a-HfO2 (6.7 OH/nm²), tetrakis(dimethylamido)zirconium adsorbed, 1.19 nm² supercell by r2SCAN+rVV10 (remark: not checked against measurements; one patch of a glass that a learned potential made) -> adsorption energy of the intact molecule, negative when bound -1.05 eV
CH adsorbate on Mo(321) by rev-vdW-DF2 (remark: this method missed its lab check) -> ΔE_form (ref. CH4(g) and H2(g)) 0.41 eV
gaseous AlMe(NMe2)2, name: bis(dimethylamido)(methyl)aluminium by binary-encounter-Bethe (BEB) theory on Hartree-Fock orbitals with an ωB97M-V threshold (remark: not checked against measurements) -> peak electron-impact TICS 21.4 Å², electron energy at the ionization cross section maximum 74 eV
silylated SiO2 (α-cristobalite, (101) face) with 2.4 –OSi(CH₃)₃ and 2.4 residual OH per nm², F atom (bonded to Si of the surface; accepting an H bond from O) of reacted SiF4 (split into CH3F3Si (with CH3 from the slab, with no bond to the surface) and F (on Si)), adsorbate coverage of 0.61 per nm² by PBEsol ΔSCF on r2SCAN+rVV10 geometries (remark: its lab check passed, but had no case like this; one of several forms of this termination; other products may be lower) -> F 1s BE (vs. E_vac of the adsorbate-free surface, one-point calibration to experiment) 691.56 eV
aluminium nitride (AlN), nitrogen monovacancy (V_N), q = +3 by PBEsol (remark: a lower structure may have been missed; this charge state may not be the stable one) -> vacancy–Al distance (3 nearest Al atoms) 2.26 Å, vacancy–Al distance (4th nearest Al atom) 2.55 Å
IGZO (ZnInGaO4) (R3m), Hf dopant on a Zn site, ordered host, defect in charge state +2 by r2SCAN -> distance of the hafnium atom from its nominal lattice position 0.05 Å
thermal ALD of Rh on Rh(111) using sequential pulses of Rh(EtCp)(COD), CH3CH2I and H2, doses: 10 Pa for 2 s then 100 Pa for 10 s then 100 Pa for 10 s, with 5 s purges, cod: 1,5-cyclooctadiene by a mean-field microkinetic model on rev-vdW-DF2 (worse than guessing on published processes) (remark: this model missed its lab check; the model has no sink for the precursor's carbon, so any that stays limits growth; no sign that the precursor is stable; rests on which adsorbates are assumed to crowd each other; the precursor may go on decomposing, so the real window may end far lower; the film may be impure; by-products leave only because the model's crowding weakens their binding) -> maximum ALD window temperature in a 50–400 °C scan 400 °C
substitutional S on the Al site at the NiAl(110)/Ru(0001) coincidence interface, 1 solute per 0.93 nm², 8:15 surface unit cell match, twist angle 30°, Ru strain -0.2% and -2.2% by PBEsol (remark: the same calculation in r2SCAN missed its lab check; an idealized interface, with no sites tried inside the Ru; the conductor would break within itself first) -> ΔW_sep per solute atom (Rice-Wang), solute on the Ru fracture surface, negative for embrittlement -1.47 eV
an isolated pair of neutral Mg and Xe atoms, lowest electronic state found, head-on collision, by centre-of-mass energy by scalar-relativistic LDA (remark: not checked against measurements) -> r_min at 1 eV 2.527 Å, r_min at 3 eV 2.149 Å, r_min at 10 eV 1.758 Å, r_min at 30 eV 1.413 Å, r_min at 100 eV 1.046 Å, r_min at 300 eV 0.785 Å
[CeF6]2− in water, singlet state, octahedral geometry by B3LYP-D4/C-PCM with no outer waters -> zero-point energy 19.4 kJ/mol, harmonic Ce–ligand symmetric stretching frequency 475 1/cm, ligancy of Ce 6
hydroxylated α-Al2O3(0001), with 15.3 bridging OH per nm², surface O atom (bonded to H and 2 Al, and to Hf of the adsorbate; donating 2 H bonds to O; level with the adsorbate-free surface's top heavy atom; one of 3 alike) beside intact adsorbed HfF4, coverage 0.73 per nm² by PBEsol ΔSCF on r2SCAN+rVV10 geometries (remark: its lab check passed, but had no case like this) -> O 1s BE (vs. E_vac of the adsorbate-free surface, one-point calibration to experiment) 535.91 eV, O 1s BE shift from the substrate signal 1.57 eV
bare ruthenium(0001), reaction Ru(tmm)(CO)3 → C7H5O3Ru* + H* (by C-H scission; Ru(tmm)(CO)3 = tricarbonyl(trimethylenemethane)ruthenium) at a full inhibitor layer of (dimethylamino)trimethylsilane (bound by SiMe3(NMe2) → SiC5H14N* + ½ H2; 1.9 per nm²), 1.57 nm² supercell by rev-vdW-DF2//r2SCAN+rVV10 (remark: not checked against measurements; the inhibitors move aside, over an unknown barrier; the top may be a constrained point on the way into the layer) -> transition-state energy relative to the separated reactants 1.13 eV, ΔE_TS, inhibited minus uninhibited surface, each at its best site 4.16 eV
the gas-phase dissociative electron attachment e⁻ + CHF2CF2 → C2HF3⁻ + F, parent molecule: 1,1,2,2-tetrafluoroethyl radical by PBE0-D3(BJ)//ωB97X-D3(BJ) (remark: not checked against measurements) -> minimum energy thermochemically required for the reaction at 0 K 3.19 eV
Si-O bond cleavage in Si(OH)3-OH by HF in aqueous solution, no further explicit waters, etchant at 1 mol/L, an alternative to the lowest path found, associative path by ωB97M-V/SMD//B3LYP-D4 (remark: this method missed its lab check) -> ΔG‡ at 25 °C (maximum rise in G from the reactants or any prior minimum) 95.3 kJ/mol
I-terminated Si(100)-(2×1) (one I per dimer atom), etch step (*Si)2(*SiI)SiI + I2(g) → (*Si)(*SiI)SiI2 + *SiI (I2 breaking the Si-Si back bond), 1.18 nm² surface cell by rev-vdW-DF2//r2SCAN+rVV10 (remark: r2SCAN+rVV10 missed its lab check on barriers; a higher saddle may lie on the way; a lower path may exist; includes the strain of a crowded layer) -> activation energy from the adsorbed state 2.49 eV, transition-state energy relative to the separated reactants 2.14 eV, reverse energy barrier ΔE‡ relative to an intermediate 0.47 eV
bare W(110), reaction MoCl5 → MoCl4* + Cl* at a full inhibitor layer of 3-hexyne (bound by hexyne → C6H9* + ½ H2; 3.4 per nm²), 1.48 nm² cell, gas at 10 Pa by transition-state theory on r2SCAN+rVV10 (remark: not checked against measurements; each molecule is taken to wait as the bound ion; from a constrained structure, not a true saddle; the adsorbed precursor is ionized, so this holds only at about one per cell; the inhibitors move aside, over an unknown barrier; the top may be a constrained point on the way into the layer; with estimated vibrations) -> Arrhenius E_a of the reaction from the adsorbed state at 400 °C 1.61 eV, log10 of the prefactor of the reaction from the adsorbed state in s⁻¹ at 400 °C 12.2, log k (base 10, k in s⁻¹) for the surface reaction from the adsorbed state at 400 °C 0.2, log10 of the site-normalised forward rate (s⁻¹) at 400 °C, reverse step neglected -2.1
gaseous AlHMe⁻, singlet, anion of: hydrido(methyl)aluminium by ωB97X-D3(BJ) -> zero-point vibrational energy (ZPVE) 1.054 eV, lowest harmonic vibrational wavenumber 157 1/cm, largest harmonic wavenumber 3080 1/cm
bare RuAl(110), surface Ru atom (bonded to 6 Al and 4 Ru, and to N of the adsorbate; 0.2 Å above the adsorbate-free surface's top heavy atom; one of 2 alike) beside intact adsorbed SiH(NMe2)3, coverage 1.00 per nm² by r2SCAN+rVV10 (remark: at best metastable, as a reacted form is lower) -> shortest Ru–Al bond length 2.58 Å, longest Ru-Al bond distance 2.68 Å, length of the shortest ruthenium–ruthenium bond 2.97 Å, longest Ru–Ru bond length 3.10 Å, Ru–N bond length to the adsorbate 2.32 Å
wurtzite AlN with Zn on 8.33% of the cation sites and Si on 8.33% of the cation sites, (0001) film at +2% biaxial strain, one quasi-random Al40Zn4Si4N48 cell, single domain by r2SCAN (remark: not checked against measurements) -> C11 357 GPa, C12 107 GPa, C13 102 GPa, C33 324 GPa, C44 122 GPa
a shorted capacitor of polar (Pca21) Hf0.5Zr0.5O2 (001) between W(110) electrodes, 8 cation planes thick, ordered alloy, bcc W strained to fit the film, abrupt single-domain model, polarization counted from cubic fluorite, with 1/2 F added for each outermost cation at its top interface, polarized away from the top interface by PBEsol with a finer k-mesh on r2SCAN+rVV10 geometries (remark: not checked against measurements; includes any change in the interface's reconstruction) -> energy change from the stoichiometric interface (relative to F2 at 0 K, uncorrected) -3.62 eV per F added
amorphous Si3N4 with 4.3×10¹⁴ cm⁻² NH2 and 4.3×10¹⁴ cm⁻² NH, reaction N-H* + Ru(EtCp)2 → N-Ru(EtCp)* + EtCpH (Ru(EtCp)2 = bis(ethylcyclopentadienyl)ruthenium) at a full inhibitor layer of 1,2,4-triazole (bound by triazole + NH2* → C2H2N3* + NH3; 3.4 per nm²), at a gas pressure of 10 Pa, in a 1.16 nm² simulation cell by transition-state theory on r2SCAN+rVV10 (remark: not checked against measurements; its edge-sharing tetrahedra may be unusually reactive; one patch of a glass that a learned potential made; the slab has a lower form; with estimated vibrations) -> lg(k_des/s⁻¹) for gaseous product desorption, T = 250 °C 10.6, log10 of the reactive uptake coefficient at 250 °C -27.7
isolated V atom on substrate-free 1T-PtSe2 single layer with a cross-layer Se vacancy pair on nearest-neighbour top and bottom sites by r2SCAN+rVV10 (remark: not checked against measurements; may not be converged; a trap on the path costs more to leave; leaving the opening costs more) -> out-of-plane migration barrier through the layer from the landing site 0.58 eV
gaseous HfCpF, name: (cyclopentadienyl)fluorohafnium by CCSD(T)//ωB97X-D3(BJ) (remark: not checked against measurements; not a one-electron transition, so may not be a spectrum's first strong band) -> vertical IP 6.78 eV
gas-phase dissociation InMe(SiMe3) → In(SiMe3) + CH3 by CCSD(T)//ωB97X-D3(BJ) (remark: not checked against measurements) -> bond dissociation energy at 0 K 1.38 eV